Calculated properties

crystal, symmetry, functional, result
Fe6SrGe6, "P6/mmm, hexagonal", DFT-r2SCAN, Ge–Ge nearest-neighbor distance 2.47 angstrom; minimum iron–germanium bond distance d_min 2.53 angstrom; minimum strontium–germanium bond distance d_min 2.88 angstrom
Ba5Sr24, R3m, DFT-r2SCAN, Sr–Sr nearest-neighbor distance 3.99 angstrom; minimum barium–strontium bond distance d_min 4.23 angstrom; Ba–Ba nearest-neighbor distance 4.70 angstrom
C32H22CuN8O4S4, "P1, triclinic", r2SCAN+rVV10, minimum carbon–hydrogen bond distance d_min 1.08 angstrom; minimum carbon–nitrogen bond distance d_min 1.16 angstrom; minimum oxygen–nitrogen bond distance d_min 1.23 angstrom; C–C nearest-neighbor distance 1.38 angstrom; minimum carbon–sulfur bond distance d_min 1.72 angstrom; minimum copper–sulfur bond distance d_min 2.26 angstrom
Fe2Tl3NaCl8, "C2, monoclinic", r2SCAN+U+rVV10, minimum iron–chlorine bond distance d_min 2.27 angstrom; minimum sodium–chlorine bond distance d_min 2.68 angstrom; minimum thallium–chlorine bond distance d_min 3.09 angstrom